formula  case  theory  remark  C_Q(¹⁷O) [MHz]  quadrupole asymmetry parameter η
InGaZnO4 in the amorphous phase  O atom (bonded to 3 In; 3.16 Å from the defect) at an O vacancy (charge +2; the missing O was bonded to 3 In and 1 Ga; nearest metals Ga at 2.2 Å, In at 2.2 Å, In at 2.3 Å, In at 2.6 Å and Ga at 3.4 Å)  DFT-r2SCAN  such values missed their lab check; a learned potential made the glass  4.17  0.60